MGGAC predicts that SrAl12 (I4/mmm, #139) has a density of states within about 0.4 eV of the Fermi level of 0.375 states/eV per atom. PBEsol predicts that LaGa2Al2 (I4/mmm, #139) has a density of states within about 0.4 eV of the Fermi level of 0.425 states/eV per atom. PBEsol gives a neutral Ta antisite on the Cr site in Ta3Cr (P4/mmm, #123) (simulation box of 32 atoms) a density of states within about 0.4 eV of the Fermi level of 1.149 states/eV per atom. rVV10 predicts that substitutional Cd on the Te site in hexagonal gallium monotelluride (1 of 16 replaced) has a density of states within about 0.4 eV of the Fermi level of 0.137 states/eV per atom.